DFT results

formula	symmetry	theory	Reuss bulk modulus at 300 K by r2SCAN [GPa]
monoclinic CaPt3O6	C2/m	r2SCAN, Reuss's bound at 300 K	85.2